Calculated properties

* Cu2HgSiTeS3 (Cm): vdW-DF2 mean atomic volume 24 Å³/atom
* Li4Ba2Cd4SiGe3 (Cm): PET-OMat-S (machine-learned potential) mean atomic volume 23 Å³/atom